Calculated properties

r2SCAN gives rhombohedral Sr2BN2Br (R-3m) an rms vibrational amplitude of strontium along a single axis at T = 298 K of 0.107 Å, an rms vibrational amplitude of boron along a single axis at T = 298 K of 0.103 Å, an rms vibrational amplitude of nitrogen along a single axis at T = 298 K of 0.114 Å and an rms vibrational amplitude of bromine along a single axis at T = 298 K of 0.123 Å. r2SCAN gives monoclinic La2MnTiS6 (P21/c) an rms vibrational amplitude of lanthanum along a single axis at T = 298 K of 0.103 Å, an rms vibrational amplitude of manganese along a single axis at T = 298 K of 0.110 Å, an rms vibrational amplitude of titanium along a single axis at T = 298 K of 0.107 Å and an rms vibrational amplitude of sulfur along a single axis at T = 298 K of 0.097 Å. r2SCAN gives tetragonal Ag2CuSbS4 (I-42m) an rms vibrational amplitude of silver along a single axis at T = 298 K of 0.190 Å, an rms vibrational amplitude of copper along a single axis at T = 298 K of 0.144 Å, an rms vibrational amplitude of antimony along a single axis at T = 298 K of 0.102 Å and an rms vibrational amplitude of sulfur along a single axis at T = 298 K of 0.126 Å. r2SCAN+rVV10 predicts that triclinic Y6PdBr10 (P-1) has an rms vibrational amplitude of yttrium along a single axis at T = 298 K of 0.112 Å, an rms vibrational amplitude of palladium along a single axis at T = 298 K of 0.095 Å and an rms vibrational amplitude of bromine along a single axis at T = 298 K of 0.146 Å. r2SCAN predicts that orthorhombic CrB4 (Pnnm) has an rms vibrational amplitude of chromium along a single axis at T = 298 K of 0.040 Å and an rms vibrational amplitude of boron along a single axis at T = 298 K of 0.059 Å. r2SCAN+rVV10 predicts that monoclinic Cs3GaSe3 (P21/c) has an rms vibrational amplitude of cesium along a single axis at T = 298 K of 0.180 Å, an rms vibrational amplitude of gallium along a single axis at T = 298 K of 0.134 Å and an rms vibrational amplitude of selenium along a single axis at T = 298 K of 0.156 Å. r2SCAN gives monoclinic Cu2Mg11O13 (C2/m) an rms vibrational amplitude of copper along a single axis at T = 298 K of 0.066 Å, an rms vibrational amplitude of magnesium along a single axis at T = 298 K of 0.065 Å and an rms vibrational amplitude of oxygen along a single axis at T = 298 K of 0.066 Å. r2SCAN+rVV10 gives orthorhombic Ca2MgSbAs (Cmc21) an rms vibrational amplitude of calcium along a single axis at T = 298 K of 0.110 Å, an rms vibrational amplitude of magnesium along a single axis at T = 298 K of 0.103 Å, an rms vibrational amplitude of antimony along a single axis at T = 298 K of 0.094 Å and an rms vibrational amplitude of arsenic along a single axis at T = 298 K of 0.102 Å. r2SCAN predicts that cubic ordered ZnSe0.75S0.25 (P-43m) has an rms vibrational amplitude of zinc along a single axis at T = 298 K of 0.109 Å, an rms vibrational amplitude of selenium along a single axis at T = 298 K of 0.094 Å and an rms vibrational amplitude of sulfur along a single axis at T = 298 K of 0.093 Å. r2SCAN gives orthorhombic Ba2PO3N (Pnma) an rms vibrational amplitude of barium along a single axis at T = 298 K of 0.091 Å, an rms vibrational amplitude of phosphorus along a single axis at T = 298 K of 0.072 Å, an rms vibrational amplitude of oxygen along a single axis at T = 298 K of 0.113 Å and an rms vibrational amplitude of nitrogen along a single axis at T = 298 K of 0.096 Å. r2SCAN+U predicts that monoclinic Ba2VO(PO4)2 (C2/c) has an rms vibrational amplitude of barium along a single axis at T = 298 K of 0.098 Å, an rms vibrational amplitude of vanadium along a single axis at T = 298 K of 0.082 Å, an rms vibrational amplitude of phosphorus along a single axis at T = 298 K of 0.081 Å and an rms vibrational amplitude of oxygen along a single axis at T = 298 K of 0.112 Å. r2SCAN gives orthorhombic HoCoC2 (Amm2) an rms vibrational amplitude of holmium along a single axis at T = 298 K of 0.064 Å, an rms vibrational amplitude of cobalt along a single axis at T = 298 K of 0.062 Å and an rms vibrational amplitude of carbon along a single axis at T = 298 K of 0.068 Å. r2SCAN predicts that monoclinic Sr2Ag(BO3)2 (C2/m) has an rms vibrational amplitude of silver along a single axis at T = 298 K of 0.090 Å, an rms vibrational amplitude of strontium along a single axis at T = 298 K of 0.096 Å, an rms vibrational amplitude of boron along a single axis at T = 298 K of 0.091 Å and an rms vibrational amplitude of oxygen along a single axis at T = 298 K of 0.109 Å. r2SCAN+rVV10 predicts that tetragonal Hg3BeSe4 (I-42m) has an rms vibrational amplitude of mercury along a single axis at T = 298 K of 0.186 Å, an rms vibrational amplitude of beryllium along a single axis at T = 298 K of 0.119 Å and an rms vibrational amplitude of selenium along a single axis at T = 298 K of 0.127 Å. r2SCAN predicts that scheelite-type RbReO4 has an rms vibrational amplitude of rubidium along a single axis at T = 298 K of 0.150 Å, an rms vibrational amplitude of rhenium along a single axis at T = 298 K of 0.135 Å and an rms vibrational amplitude of oxygen along a single axis at T = 298 K of 0.172 Å. r2SCAN+rVV10 gives orthorhombic BaEr2Se4 (Pnma) an rms vibrational amplitude of barium along a single axis at T = 298 K of 0.096 Å, an rms vibrational amplitude of erbium along a single axis at T = 298 K of 0.089 Å and an rms vibrational amplitude of selenium along a single axis at T = 298 K of 0.091 Å.